Simulation summary

With DFT-PBEsol, we obtain for Ca2Cd3Se4Te [Cm] (+1.5% [100] uniaxial strain) a calculated Eg of 0.6 eV.